Calculated properties

We ran r2SCAN on Ir on In's site in InAl3P4 [P-43m] (an ordered alloy) (remark: this charge state isn't settled) and found that its distance between Ir and its nearest neighbor P in the 0 charge state is 2.33 Å, its displacement of Ir from the lattice site in charge state 0 is 0.01 Å, its distance between Ir and its nearest neighbor P in the -1 charge state is 2.35 Å and its displacement of Ir from the lattice site in charge state -1 is 0.00 Å.